Calculated properties

Ru substituted for Si at the (011) twin boundary in TiSi2 (C54 structure) (areal solute density 3.53 atoms/nm², lattice parameters ordered a < b < c) was studied in DFT-r2SCAN, where its minimum Ru-Si distance equals 2.40 Å, its minimum Ru-Ti distance equals 2.54 Å, its Bader charge qB of the Ru impurity equals -1.01 e and its GB expansion along the plane normal, referenced to the clean GB equals 0.04 Å.